Simulation summary

ZnF2(110), reaction Zn* + F* + H2(g) → ZnH* + HF(g) at a top Zn atom (originally bonded to 5 F), 1.65 nm² cell by r2SCAN+rVV10 (remark: not checked against measurements; a state may be metastable) => ligand-uptake reaction energy 1.38 eV
a-In–Ga–Zn–O with cation ratio In:Ga:Zn = 5:1:3, O atom (neighbours Ga at 1.83 Å (which has 4 O), Zn at 1.95 Å (4 O), Zn at 2.03 Å (5 O), In at 2.19 Å (5 O); 3.55 Å from the defect) at interstitial H (charge -1; as H on metal; nearest metals Zn at 1.7 Å, In at 1.9 Å, In at 2.9 Å, Zn at 3.1 Å and In at 3.5 Å) by HSE06 ΔSCF on r2SCAN geometries (remark: not checked against measurements; a learned potential made the glass; usually not the lowest form at this charge; includes a lasting rearrangement of the glass; without the cell's charged background, about 0.2 eV higher per unit of positive charge) => EB(O 1s) − ⟨EB(O 1s, defect-free film)⟩ 0.43 eV
wurtzite gallium(III) nitride, C interstitial (Cᵢ), in the growth that favours it most, with chemical potentials relative to the elements of 0 eV for C by r2SCAN with HSE06 band edges (remark: a lower state may be missing; the defect may not keep this charge in a larger cell; not checked against measurements) => energy of formation for net charge -2 with the electron chemical potential at the VBM 12.85 eV
B2 MgAu [Pm-3m], r2SCAN structure by r2SCAN with spin–orbit coupling + Boltzmann transport with a constant mean free path (remark: the same calculation in r2SCAN missed its lab check) => 295 K Hall concentration (unsigned, from the mean Hall coefficient) 23.1 ×10²² cm⁻³, Hall mobility per nanometre of carrier mean free path (T = 295 K) 0.301 cm²/(V s)
amorphous Si3N4 with 4.3 NH2 and 4.3 NH per nm², reaction N-H* + CoCp(CO)2 → N-Co(CO)2* + CpH (CoCp(CO)2 = dicarbonyl(cyclopentadienyl)cobalt), 1.16 nm² cell by optB88-vdW//r2SCAN+rVV10 (remark: r2SCAN+rVV10 missed its lab check on barriers; its edge-sharing tetrahedra may be unusually reactive; one patch of a glass that a learned potential made; the slab has a lower form) => transition-state energy relative to the adsorbed state 1.63 eV, TS energy relative to separated reactants 0.81 eV
Si in place of one W atom 3.1 Å below the Si-terminated tetragonal WSi2(112) surface, Si relaxes off the site by r2SCAN+rVV10 on rescaled rev-vdW-DF2 geometries (remark: the same calculation in rev-vdW-DF2 missed its lab check on pure metals; a host atom moved far off its site) => substitution energy E_sub (Si on the W site, elemental solid reference states) 3.25 eV, solute segregation energy (zero at the corresponding site 5.1 Å deep, negative where this site is more stable) -0.77 eV
gaseous CH2=CHCN, name: acrylonitrile by r2SCAN-D4//ωB97X-D3(BJ) => adiabatic ionization energy 10.45 eV
amorphous phase of InGaZnO₄ (270 K/ps quench), 13 O atoms (those within 4 Å of the defect) at an O vacancy (charge 0; the missing O was bonded to 2 In and 2 Zn; nearest metals Zn at 1.5 Å, Zn at 1.9 Å, In at 1.9 Å, In at 2.4 Å and Ga at 3.5 Å) by r²SCAN (remark: not checked against measurements; a learned potential made the glass) => mean initial-state ΔEB(O 1s) relative to the same atoms with no defect 0.03 eV
am-SiO₂ with a surface OH concentration of 4.1 per nm², C atom (in a molecule with no bond to the surface; bonded to H, O and C) of intact adsorbed MeCHO, coverage 0.69 per nm² by r2SCAN on r2SCAN+rVV10 geometries (remark: one small patch, and a learned potential made the glass; the surface is metastable, as it has a lower form; at best metastable, as a reacted form is lower) => C Bader charge (ground state) 0.91 e
amorphous HfO2 with 6.7 OH per nm², Si atom (bonded to 4 Cl, and to 2 O of the surface) of intact adsorbed SiCl4, coverage 0.84 per nm² by r2SCAN ΔSCF on r2SCAN+rVV10 geometries (remark: not checked against measurements; one small patch, and a learned potential made the glass; at best metastable, as a reacted form is lower) => shift in Si 2p3/2 core ionisation energy relative to silicon attached to 4 Cl in SiCl₄ gas -2.49 eV, Si 2p3/2 BE shift, initial-state part (reference: Si bonded to 4 Cl in gas-phase SiCl₄) -1.24 eV, core-hole screening part of the Si 2p3/2 CLS relative to Si coordinated to 4 Cl in an isolated SiCl₄ molecule -1.25 eV
diamond (carbon), substitutional Pt dopant (PtC), charge -1, 3 unpaired electrons by HSE06 (partly with r2SCAN force constants) + T-matrix (remark: not checked against measurements; leaves out scattering by the defect's spin or reorientation; from a small supercell, whose images affect the defect strongly) => ν_res for phonon scattering 4.6 THz
cubic aluminium antimonide, Ga replacing Al (GaAl) by HSE06 => stable dopant charge state q (the only one) 0.00 e